First-principles data

| formula | symmetry | functional | formation energy from the elements [eV per atom] |
|---|---|---|---|
| cubic MgZn7Si4 | P-43m | LDA | 0.17 |